crystal & space group & method & result \\
\hline
Cs$_{2}$LiCrC$_{6}$N$_{6}$ & Fm$\bar{3}$m, #225 & r2SCAN + SOC & orbital moment per Cr atom (M ∥ c) -0.013 μ_B; m$_{L}$(Cr) with spins along the a direction -0.013 μ_B \\
ZnCo$_{2}$Cr & P4/mmm, #123 & r2SCAN + SOC & orbital moment per Cr atom (M ∥ c) -0.003 μ_B; orbital magnetic moment of chromium with spins along [1 $\bar{1}$ 0] -0.004 μ_B \\
PdMnZr$_{2}$ & P4/mmm, #123 & r2SCAN + SOC & orbital moment per Zr atom (M ∥ c) -0.018 μ_B; orbital moment per Mn atom (M ∥ c) -0.001 μ_B; m$_{L}$(Zr) with spins along the a direction -0.011 μ_B; m$_{L}$(Mn) with spins along the a direction 0.003 μ_B \\
Hf2TaMn3 & P63/mmc & r2SCAN + SOC & orbital moment per Hf atom (M ∥ c) -0.008 μ_B; orbital moment per Mn atom (M ∥ c) -0.014 μ_B; orbital magnetic moment of hafnium with spins along [120] -0.012 μ_B \\
Co$_{3}$Mn & I4/mmm, #139 & r2SCAN + SOC & orbital moment per Mn atom (M ∥ c) 0.015 μ_B; m$_{L}$(Mn) with spins along the a direction 0.015 μ_B \\
HfNbMn2 & I4/mmm & r2SCAN + SOC & orbital moment per Mn atom (M ∥ c) -0.013 μ_B; m$_{L}$(Mn) with spins along the a direction -0.007 μ_B \\
MnAg3Au4 & I4/mmm & r2SCAN + SOC & orbital moment per Mn atom (M ∥ c) 0.008 μ_B; m$_{L}$(Mn) with spins along the a direction -0.002 μ_B \\
IrCo$_{8}$ & I4/mmm, #139 & r2SCAN + SOC & orbital moment per Ir atom (M ∥ c) 0.140 μ_B; m$_{L}$(Ir) with spins along the a direction 0.146 μ_B \\
Al$_{4}$PtNiCo$_{2}$ & R$\bar{3}$m, #166 & r2SCAN + SOC & m$_{L}$(Co) with spins along the a direction 0.032 μ_B \\
AgRuTeO6 & P-31c & r2SCAN + SOC & Ag orbital moment for magnetization along [−0.06 0 1] 0.004 μ_B; Ru orbital moment for magnetization along [−0.06 0 1] -0.010 μ_B; O orbital moment for magnetization along [−0.06 0 1] 0.003 μ_B; orbital magnetic moment of ruthenium with spins along [120] 0.008 μ_B \\
AlMn$_{3}$Hf$_{2}$ & P6$_{3}$/mmc, #194 & r2SCAN + SOC & orbital moment per Mn atom (M ∥ c) -0.018 μ_B; orbital magnetic moment of hafnium with spins along [110] -0.025 μ_B; orbital magnetic moment of manganese with spins along [110] -0.011 μ_B \\
IrFe$_{14}$V & Cmmm, #65 & r2SCAN + SOC & V orbital moment for magnetization along the b axis -0.017 μ_B; Ir orbital moment for magnetization along the b axis 0.062 μ_B; m$_{L}$(Ir) with spins along the a direction 0.056 μ_B \\
CrNaK$_{2}$H$_{6}$ & Fm$\bar{3}$m, #225 & r2SCAN + SOC & orbital moment per Cr atom (M ∥ c) -0.015 μ_B; m$_{L}$(Cr) with spins along the a direction -0.015 μ_B \\
CoPdAl2 & P4/mmm & r2SCAN + SOC & orbital moment per Co atom (M ∥ c) 0.043 μ_B; orbital moment per Al atom (M ∥ c) -0.002 μ_B; m$_{L}$(Al) with spins along the a direction -0.002 μ_B \\
AgNiSnS4 & Imma & r2SCAN + SOC & orbital moment per Ag atom (M ∥ c) 0.007 μ_B; orbital moment per Ni atom (M ∥ c) 0.058 μ_B \\
In$_{5}$Co$_{2}$Sc$_{4}$ & P2/m, #10 & r2SCAN + SOC & Co orbital moment for magnetization along [1 0 −0.06] 0.055 μ_B; Co orbital moment for magnetization along [0.20 0 1] 0.059 μ_B \\
GaCo$_{2}$Ca & R$\bar{3}$m, #166 & r2SCAN + SOC & orbital moment per Ga atom (M ∥ c) -0.004 μ_B; m$_{L}$(Ga) with spins along the a direction 0.005 μ_B \\
MnSrBaS$_{3}$ & Cmcm, #63 & r2SCAN + SOC & orbital magnetic moment of manganese with spins along [140] 0.007 μ_B; Mn orbital moment for magnetization along [1 −0.03 0] 0.007 μ_B \\
Rh$_{2}$FeW & I4/mmm, #139 & r2SCAN + SOC & orbital moment per W atom (M ∥ c) 0.019 μ_B; orbital moment per Rh atom (M ∥ c) -0.003 μ_B; m$_{L}$(W) with spins along the a direction 0.005 μ_B; m$_{L}$(Rh) with spins along the a direction 0.005 μ_B \\
NiMn$_{3}$Nb$_{2}$ & P6$_{3}$/mmc, #194 & r2SCAN + SOC & orbital moment per Nb atom (M ∥ c) -0.001 μ_B; orbital moment per Mn atom (M ∥ c) 0.004 μ_B; m$_{L}$(Nb) with spins along the a direction 0.002 μ_B; m$_{L}$(Mn) with spins along the a direction 0.005 μ_B \\
LiCrGe2O6 & C2/c & r2SCAN + SOC & Cr orbital moment for magnetization along [0.16 0 1] -0.026 μ_B \\
MnNbB$_{3}$ & Cmcm, #63 & r2SCAN + SOC & orbital moment per Mn atom (M ∥ c) 0.019 μ_B; m$_{L}$(Mn) with spins along the a direction 0.022 μ_B \\
VTiLa$_{2}$O$_{6}$ & P2$_{1}$/c, #14 & r2SCAN + SOC & orbital magnetic moment of vanadium with spins along [1 0 $\bar{2}$] -0.024 μ_B \\
MnMg$_{2}$Br$_{6}$ & P$\bar{3}$1m, #162 & r2SCAN + SOC & orbital moment per Mn atom (M ∥ c) 0.013 μ_B; orbital magnetic moment of manganese with spins along [1 $\bar{1}$ 0] 0.013 μ_B \\